Calculated properties

Ge(110), with one H on each top Ge atom, etch step (*Ge)(*GeH)2GeH + HF(g) → (*GeH)2GeHF + *GeH (HF breaking the Ge-Ge back bond), 1.36 nm² cell
functional: r2SCAN+rVV10
length of the new germanium–fluorine bond in the reaction product: 1.77 Å
length of the new germanium–hydrogen bond in the reaction product: 1.54 Å

Si₀.₅Ge₀.₅(100)(2×1) with one F per dimer atom, etch step (*Ge)2GeF2 + HF(g) → (*Ge)GeF3 + *GeH (HF breaking the Ge-Ge back bond; once the site has reacted with 1 F2), 1.22 nm^2 surface supercell
functional: r2SCAN+rVV10
remark: one random arrangement of the alloy
r(Ge–F) for the newly formed bond, product: 1.75 Å
r(Ge–H) for the newly formed bond, product: 1.53 Å

(2×1) Si(100) with H on every dimer atom, one each, etch step (*Si)2(*SiH)GeF + HF(g) + H2O(g) → (*Si)2GeF2 + *SiH2 + H2O(g) (HF breaking the Ge-Si dimer bond, with H2O as the proton's relay; Ge in place of the reacting Si atom), 1.18 nm^2 surface supercell
functional: r2SCAN+rVV10
r(Ge–F) for the newly formed bond, product: 1.74 Å
r(Si–H) for the newly formed bond, product: 1.48 Å